## ligand exchange reaction [Pd(C2H3N3)(H2O)3]²⁺ + C2H3N3 → [Pd(C2H3N3)2(H2O)2]²⁺ + H2O in water, ligand, in any protonation state: 1,2,4-triazole
r²SCAN-D4/SMD//B3LYP-D4 with no outer waters results
remark: the same calculation in ωB97M-V/SMD missed its lab check; the method's mean absolute error on like measurements is 10.1 log units
lg K for complex formation at 25 °C: 9.0

## the aqueous equilibrium [Co(H2O)6]²⁺ + C9H6NO⁻ ⇌ [Co(C9H6NO)(H2O)4]⁺ + 2 H2O, ligand, in any protonation state: 8-hydroxyquinolinate
ωB97M-V/SMD//B3LYP-D4 with no outer waters results
remark: this method missed its lab check; the method's mean absolute error on like measurements is 9.3 log units
lg K for complex formation at 25 °C: 16.7
standard free energy of reaction (ΔG°_r, 25 °C): -95.6 kJ/mol

## binding of Br⁻ to [GaBr(H2O)5]²⁺ in aqueous solution to form [GaBr2(H2O)4]⁺ and H2O
ωB97M-V/SMD//B3LYP-D4 with no outer waters results
remark: this method missed its lab check; the method's mean absolute error on like measurements is 9.3 log units
lg K for complex formation at 25 °C: 7.0
standard free energy of reaction (ΔG°_r, 25 °C): -40.1 kJ/mol

## aqueous equilibrium [Cd(C6H4O2)(H2O)3] + C6H4O2²⁻ ⇌ [Cd(C6H4O2)2(H2O)2]²⁻ + H2O, ligand, in any protonation state: catecholate
r²SCAN-D4/SMD//B3LYP-D4 with no outer waters results
remark: the same calculation in ωB97M-V/SMD missed its lab check; the method's mean absolute error on like measurements is 10.1 log units
lg K for complex formation at 25 °C: 15.1